DFT results

Calculations on an H atom (neighbours Zn at 1.66 Å (which has 4 O); nearest O at 2.66 and 2.68 Å) with the most spin in its sphere at interstitial H (charge 0; as H on metal; nearest metals Zn at 1.7 Å, Ga at 3.0 Å, Zn at 3.4 Å, In at 3.4 Å and In at 3.5 Å) in amorphous In-Ga-Zn-O (In:Ga:Zn = 2:1:2) with LAK on r2SCAN geometries (remark: a learned potential made the glass; the structure isn't a minimum in HSE06; this form is never the stable one in HSE06) yield a s-projected atomic spin population (PAW sphere) of 0.242 electrons.
Calculations on Si-O cleavage by aqueous HF/CH3COOH in a Si(OSiH3)2F-OSiH3 cluster representing SiO2 (associative route in 1 M pre-associated etchant with 3 extra explicit solvent waters) with LC-ωPBE-D3(BJ)/SMD//B3LYP-D4 (remark: this method missed its lab check) yield a reactant-complex free energy at 25 °C, referenced to the free reactants of 31.9 kJ mol⁻¹, a ΔG‡(TS1) vs. separated reactants (Si–F formation, 25 °C) of 47.8 kJ mol⁻¹, a free energy of intermediate 1 (adduct) at 25 °C with respect to the separated reactants of 32.7 kJ mol⁻¹, a G_rel of intermediate 2 (adduct, 25 °C, reference: reactants at infinite separation) of 42.2 kJ mol⁻¹ and a product-complex free energy at 25 °C, referenced to the free reactants of 36.5 kJ mol⁻¹.